| compound | symmetry | system | theory | remark | result |
|---|---|---|---|---|---|
| elementary step Al(CH3CH(CH2)CH3)(CH3O)* → Al(CH3O)* + CH3CH(CH2)CH3* on Al-terminated D0_23 ZrAl3(110) | - | - | RPBE//rev-vdW-DF2 | - | intrinsic activation energy of the surface step, from the adsorbed reactant 0.85 eV |
| Hf | No. 194 | vacancy-assisted Si migration, on the Hf sublattice, in a pair with one Hf vacancy | optB86b-vdW on r2SCAN geometries | the same calculation in r2SCAN missed its lab check on differences between solutes | activation energy of diffusion with equilibrium vacancies 3.22 eV; activation energy of diffusion at a fixed vacancy concentration 0.90 eV |
| fluorinated monoclinic ZrO2(-111), with 18.0 F per nm² | - | reaction Zr* + 4 F* + Htfac(g) → Zr vacancy + ZrF3(tfac)(g) + HF(g) (tfac = trifluoroacetylacetonate) at a top Zr atom (originally bonded to 6 F; already out on the surface, 6.4 Å from its lattice site), in a rebuilt form of the surface, 1.33 nm² cell | HSE06-D3(BJ)//r2SCAN+rVV10 | r2SCAN+rVV10 missed its lab check on which materials etch; the surface has many rebuilt forms, and lower ones may exist; the surface is metastable, as it has a lower form | overall reaction energy per removed atom 2.33 eV |
| gaseous AlMe2(dmae) | - | name: (2-dimethylaminoethoxo)dimethylaluminium | G0W0@ωB97X-D3(BJ)//ωB97X-D3(BJ) | not checked against measurements | binding energy of occupied level 2, counted from the highest, with levels of like energy grouped 10.1 eV; binding energy of occupied level 3, counted from the highest, with levels of like energy grouped 10.2 eV; binding energy of occupied level 4, counted from the highest, with levels of like energy grouped 10.6 eV; binding energy of occupied level 5, counted from the highest, with levels of like energy grouped 12.0 eV; binding energy of occupied level 6, counted from the highest, with levels of like energy grouped 12.9 eV; binding energy of occupied level 7, counted from the highest, with levels of like energy grouped 13.2 eV |
| VN | No. 187 | Ga-on-N substitution (Ga_N), chemical-potential range limited by precipitation of the pure elements or by vacancies forming spontaneously, without other compounds as competing phases | RPBE on r2SCAN geometries | not checked against measurements | Ga impurity formation energy in the V-rich limit, referenced to bulk Ga 6.06 eV; Ga impurity formation energy in the N-rich limit, referenced to bulk Ga 8.01 eV |
| AlH(C2H5)(CH3) + Zn(C2H5)2 → AlH(C2H5)2 + Zn(C2H5)(CH3) (gas-phase ligand exchange) | - | - | collision-limit rate theory on ωB97M-V//ωB97X-D3(BJ) | not checked against measurements; no saddle was found, and the real rate may be far lower | upper limit to log₁₀ k at 100 °C (high-pressure limit, k in cm³ molecule⁻¹ s⁻¹) -9.7; upper limit to log₁₀ k at 200 °C (high-pressure limit, k in cm³ molecule⁻¹ s⁻¹) -9.7; upper limit to log₁₀ k at 300 °C (high-pressure limit, k in cm³ molecule⁻¹ s⁻¹) -9.7; upper limit to log₁₀ k at 400 °C (high-pressure limit, k in cm³ molecule⁻¹ s⁻¹) -9.7 |
| diamond cubic Si | - | Bi-C pair (Bi_Si–C_i), net magnetization 0 μB (q = +1), 1 μB (q = 0), metastable geometry for q = 0 | DD-r2SCAN | such values missed their lab check | vertical photoluminescence energy for electron capture at charge +1 0.46 eV; vertical photoionization energy for electron emission from charge state 0 0.71 eV; vertical PL energy, valence band hole captured by the defect at q = 0 0.44 eV; vertical optical transition energy for hole ionization at q = +1 0.69 eV |
| gaseous Ti(N(CH3)2)2ClI | - | - | ωB97X-D3(BJ) | - | electric dipole magnitude 4.90 D |